gas-phase reaction VOCl₃ + N₂H₄ → VO(NH₂NH)Cl₂ + HCl
functional: PW6B95-D3(BJ)//ωB97X-D3(BJ)
remark: the same calculation in ωB97M-V missed its lab check on transition metals' reaction enthalpies
reaction enthalpy ΔHr (298 K): -16.2 kJ mol⁻¹

bare Ir(111), N atom (in a molecule with no bond to the surface; bonded to 2 C and Si) of intact adsorbed SiH3(NiPr2), coverage 0.98 per nm²
functional: RPBE ΔSCF on r2SCAN+rVV10 geometries
remark: not checked against measurements; at best metastable, as a reacted form is lower
vacuum-referenced N 1s BE shift (adsorbate-free substrate's work function added) from the gas-phase SiH₃(NiPr₂) value for N with bonds to 2 C and Si: -0.79 eV

4H-SiC (P63mc), B on Si's site next to P on Si's site, 4H polytype, charge 0, Cs symmetry, local vibrational mode: the highest of 3 found about its light atoms, mostly of atoms other than the defect's P and B, in a phonon gap
functional: RPBE at r2SCAN's lattice
remark: its lab check passed, but had no case like this; the defect has a further local mode, which wasn't calculated
harmonic vibrational frequency: 717 1/cm

α-quartz SiO₂(0001) with a silanol number of 9.7 OH/nm² (all geminal), etch step (*O)2SiCl2 + HCl(g) + H2O(g) → (*O)SiCl3 + *OH + H2O(g) (HCl breaking the Si-O back bond, with H2O as the proton's relay), periodic slab with a lateral area of 1.44 nm²
functional: r2SCAN+rVV10
remark: not checked against measurements; a proton is already shared or passed in the adsorbed state
co-adsorption energy of the two reactant molecules (negative if bound): -1.05 eV

wurtzite GaN, Li at the Ga position next to P at the N position (LiGa–PN), charge +1, spin 1/2, about C1 symmetry, nucleus: N with 1 P at 1.75 Å, 2 Ga at 1.99 to 2.00 Å and 1 Li at 2.00 Å, 1.75 Å from the atom with the most spin
functional: HSE06
remark: this charge is never the stable one
¹⁴N principal hyperfine coupling constant (smallest in magnitude): -1.28 MHz
intermediate-magnitude principal value of the ¹⁴N hyperfine tensor: -1.72 MHz
¹⁴N hyperfine A-tensor eigenvalue with the largest absolute value: 9.37 MHz
part of the ¹⁴N hyperfine constant a_iso due to core-electron spin polarization: -3.13 MHz

IrCl(CO)₃ on Al/Ir-terminated IrAl(110) in the presence of preadsorbed CH₃CH(CH₂)CH₃ (2.0 × 10¹⁴ cm⁻²), simulation cell of 1.02 nm² in the surface plane
functional: rev-vdW-DF2
remark: a bond is so stretched that an adsorbate may be little more than its pieces; an adsorbed state may be short-lived; it may split as it lands
d_max(C-O) within the adsorbate: 1.20 Å

reaction Ni(Me-amd)2* → Ni(CH3NC(CH3)NCH2)(Me-amd)* + H* on Ni/Si-terminated NiSi(111) precovered with 2.6 Si per nm², 1.54 nm² cell, Me-amd: N,N'-dimethylacetamidinate
functional: rev-vdW-DF2
remark: this method missed its lab check on clean surfaces' barriers; the saddle has no imaginary mode on a rigid slab; DFT didn't follow the whole path
TS energy vs. gas-phase reactant: -1.30 eV

chlorinated α-Al2O3(0001), with 5.1 terminal Cl and 5.1 bridging OH per nm², surface Al atom (bonded to 3 O, and to N of the adsorbate; 2.2 Å below the adsorbate-free surface's top heavy atom) beside the adsorbed product of the step O-H* + SiH(NMe2)3 → O-SiH(NMe2)2* + HNMe2, coverage 0.73 per nm²
functional: r2SCAN ΔSCF on r2SCAN+rVV10 geometries
remark: its lab check passed, but had no case like this; its calibration, in a metal, may not carry over; the product may have lower forms
binding energy Eb of the aluminum 2p3/2 level with respect to the vacuum level of the surface without adsorbates (calibrated to one measured line): 81.28 eV

gas-phase silylation MoO2(acac)2 + SiHCl3 → MoO2(SiCl3)(acac) + Hacac, Hacac: acetylacetone (enol), acac: acetylacetonate
functional: r2SCAN-D4//ωB97X-D3(BJ)
remark: not checked against measurements; a species has a lower, rearranged form
reaction enthalpy ΔHr (298 K): 95.0 kJ mol⁻¹

2-atom Zn cluster on bare C54-TiSi₂(001), energetically lowest form found, including reactive binding to the surface
functional: RPBE
remark: the same calculation in r2SCAN+rVV10 missed its lab check; may include a change of the surface itself; it reacts with the surface, and a lower structure may well be missing; the thin slab distorts; the surface is metastable, as it has a lower form
average adatom–adatom binding energy per atom of the cluster, isolated-adatom reference (positive = attractive): -0.33 eV

interstitial O near the interface of Al2O3 on As-terminated In0.5Ga0.5As(001), 3.1 Å into the In0.5Ga0.5As from interface 1, the upper As-terminated (001) face of In0.5Ga0.5As against Al2O3, bonded to 1 As + 1 Ga at charge 0, bonded to 1 Al + 1 Ga at charge -2
functional: HSE06
remark: one site in one model; one charge is only metastable; not converged with the cell's size; its depth differs with its charge; this method missed its lab check; includes rebonding
total mass-weighted displacement, 0/-1: 23.5 amu^½ Å

zinc-blende GaP (F-43m), Mg on Ga's site next to a vacancy of P, charge +1, spin 1/2, about C3v symmetry, nucleus: Ga with 3 P at 2.32 Å, with the most spin, mean of 3 alike
functional: HSE06
remark: this charge is never the stable one; the isotropic part lacks core polarization
⁶⁹Ga isotropic hyperfine coupling: 54.6 MHz
⁶⁹Ga anisotropic hyperfine parameter b (A∥ = a + 2b): 30.1 MHz

short-circuited RuO₂(100)/Hf₀.₅Zr₀.₅O₂(001)/RuO₂(100) capacitor with a polar Pca2_1 film and O-terminated electrodes, 8 cation planes thick, ordered alloy, rutile RuO2 strained to fit the film, abrupt single-domain model, polarization counted from cubic fluorite, with 1/2 O added and 1/2 H added for each outermost cation at its top interface, polarized toward the top interface
functional: PBEsol on r2SCAN+rVV10 geometries
remark: not checked against measurements; an energy is sensitive to spin; the reference film became distorted at an interface; includes any change in the interface's reconstruction
ΔEOH relative to the stoichiometric interface, O₂ and H₂ references at 0 K, uncorrected: -2.18 eV per OH added

GaN (wurtzite), Mg content 4.17% and Ta content 2.08% of cation sites, stress-free, single Ga₄₅Mg₂TaN₄₈ special quasirandom structure, lowest-barrier path found without constraints for polarization reversal in 48 formula units
functional: PBEsol
remark: not checked against measurements
polarisation switching barrier: 107.3 meV per formula unit

hydroxylated monoclinic ZrO₂ (1̄11) with a bridging OH density of 4.5 nm⁻², reaction O-H* + Ti(OiPr)4 → O-Ti(OiPr)3* + iPrOH (first ligand exchange), periodic cell with a 1.33 nm² cross section
functional: transition-state theory on rev-vdW-DF2//r2SCAN+rVV10
remark: r2SCAN+rVV10 missed its lab check on barriers
log_10 k(100 °C) for barrier crossing by the adsorbed reactant (k in s⁻¹): 3.6
log_10 k(200 °C) for barrier crossing by the adsorbed reactant (k in s⁻¹): 5.6
log_10 k(300 °C) for barrier crossing by the adsorbed reactant (k in s⁻¹): 6.8
log_10 k(400 °C) for barrier crossing by the adsorbed reactant (k in s⁻¹): 7.7

cubic boron nitride, Cu-for-B substitution, charge 0, spin 1, about C2v symmetry, nucleus: N with 3 B at 1.53 to 1.54 Å and 1 Cu at 1.82 Å, 1.82 Å from the atom with the most spin, mean of 2 alike
functional: r2SCAN on HSE06 geometries
quadrupolar coupling constant CQ for nitrogen-14: 0.67 MHz
spin-up minus spin-down electron count in the atom's Voronoi cell: 0.302 electrons

InAs (F4̄3m), stretched along [100] with all other stress components relaxed to a constant 2 GPa hydrostatic tension, stress and strain in excess of their hydrostatic values
functional: RPBE
true stress at 1% tensile strain: 0.42 GPa
true stress at 2.5% tensile strain: 1.09 GPa
true stress at 5% tensile strain: 2.22 GPa
true stress at 7.5% tensile strain: 3.36 GPa
true stress at 10% tensile strain: 4.48 GPa
true stress at 12.5% tensile strain: 5.55 GPa

gaseous MgFCl, name: chlorofluoromagnesium
functional: binary-encounter-Bethe (BEB) theory on G0W0 levels//ωB97X-D3(BJ)
remark: not checked against measurements
total electron impact ionisation cross-section at 12 eV: 0.0155 Å²
total electron impact ionisation cross-section at 15 eV: 0.894 Å²
total electron impact ionisation cross-section at 20 eV: 2.63 Å²
total electron impact ionisation cross-section at 30 eV: 4.85 Å²
total electron impact ionisation cross-section at 50 eV: 6.62 Å²
total electron impact ionisation cross-section at 70 eV: 6.98 Å²

P(CH₃)₃ adsorbed on the Al/Cu-terminated (101) surface of θ-CuAl₂
functional: rev-vdW-DF2
change in zero-point vibrational energy (ZPVE) upon adsorption: 0.04 eV
net adsorbate charge (Bader partitioning of the electron density): 0.16 e
adsorption-induced work function change at a coverage of one adsorbate per 1.41 nm²: -0.84 eV
highest harmonic wavenumber of the adsorbate: 3027 1/cm

a-In–Ga–Zn–O with cation ratio In:Ga:Zn = 3:2:1, Zn atom (bonded to 4 O; 2.57 Å from the defect) at interstitial H (charge +1; as a hydroxyl; nearest metals Ga at 2.4 Å, Zn at 2.4 Å, Zn at 2.6 Å, In at 2.6 Å and In at 2.7 Å)
functional: HSE06 on r2SCAN geometries
remark: such values missed their lab check; a learned potential made the glass
⁶⁷Zn quadrupolar coupling constant C_Q: 32.6 MHz

initially bare InP(110), after adsorbing 8.2 I per nm², 1.47 nm² cell
functional: r2SCAN+rVV10
remark: a rebuilt layer, which a real surface needn't reach; from a provisional projection
initial mean ICOHP of intact In–P backbonds, surface In later bonded to 1 added I: -4.62 eV
back-bond strength as mean ICOHP after modification, intact In–P bonds of surface In bonded to 1 added I: -4.33 eV

gaseous SnCl2(py), name: dichloro(pyridine)tin
functional: binary-encounter-Bethe (BEB) theory on Hartree-Fock orbitals with an ωB97M-V threshold
remark: this method missed its lab check
maximum total electron-impact ionization cross section: 21.8 Å²

HfSi2 (Cmcm), C49 structure, axes c < a < b, in tension along [010], other stresses relaxed
functional: RPBE
remark: the same calculation in r2SCAN missed its lab check
ideal tensile strength (first maximum of the true stress): 16.8 GPa

am-InGaZnO₄, Ga atom (with a share of the trapped electrons; neighbours O at 1.85, 1.93 and 1.94 Å; nearest metal Zn at 2.40 Å; 1.7 Å from the defect) at an O vacancy holding one H (charge -1; as H on metal; the missing O was bonded to 1 In, 1 Ga and 1 Zn; nearest metals Ga at 1.7 Å, Zn at 1.7 Å, In at 2.4 Å, Ga at 2.6 Å and In at 2.9 Å)
functional: r2SCAN
remark: such values missed their lab check; a learned potential made the glass; it may ionize in a larger cell; metals trap two of the electrons, and in HSE06 such forms are almost never as stable as charge +1
⁷¹Ga quadrupole coupling constant (C_Q): -19.4 MHz
quadrupole asymmetry parameter η: 0.88